Calculated properties

Al$_{2}$Ta$_{3}$C (space group No. 213) by r²SCAN → ΔE for the lowest-energy site swap of two unlike atoms 2.68 eV
Be$_{2}$MgN$_{2}$ (space group No. 164) by r²SCAN → ΔE for the lowest-energy site swap of two unlike atoms 3.57 eV
SnMgAg$_{2}$Se$_{4}$ (space group No. 121) by r²SCAN → ΔE for the lowest-energy site swap of two unlike atoms 0.15 eV
PtHfGe (space group No. 62), elements: metals by r²SCAN → ΔE for the lowest-energy site swap of two unlike atoms 2.38 eV
Ta$_{7}$Cu$_{3}$O$_{19}$ (space group No. 176) by r²SCAN → ΔE for the lowest-energy site swap of two unlike atoms 1.88 eV
BeCu$_{2}$GeS$_{4}$ (space group No. 82), elements: metals by HSE06 → ΔE for the lowest-energy site swap of two unlike atoms 0.66 eV
Th$_{3}$AsSe$_{2}$ (space group No. 15) by r²SCAN+rVV10 → ΔE for the lowest-energy site swap of two unlike atoms 6.90 eV
PtZrGe$_{2}$ (space group No. 129), elements: metals by r²SCAN → ΔE for the lowest-energy site swap of two unlike atoms 0.39 eV
C49 hafnium disilicide by r²SCAN → ΔE for the lowest-energy site swap of two unlike atoms 3.56 eV
AsTe (space group No. 225) by r²SCAN → ΔE for the lowest-energy site swap of two unlike atoms 0.13 eV
GaHg$_{2}$AgTe$_{4}$ (space group No. 121) by r²SCAN → ΔE for the lowest-energy site swap of two unlike atoms 0.14 eV
CuAgGeSe$_{3}$ (space group No. 9) by r²SCAN → ΔE for the lowest-energy site swap of two unlike atoms 0.12 eV
Y3InN2 (space group P63/mmc) by r²SCAN → ΔE for the lowest-energy site swap of two unlike atoms 3.57 eV
NiLaAsH (space group No. 129) by r²SCAN (remark: another defect is cheaper) → ΔE for the lowest-energy site swap of two unlike atoms 4.80 eV
ZrCaN$_{2}$ (space group No. 166) by r²SCAN → ΔE for the lowest-energy site swap of two unlike atoms 1.09 eV
AlMn$_{6}$Ge (space group No. 65), elements: metals by r²SCAN → ΔE for the lowest-energy site swap of two unlike atoms -0.04 eV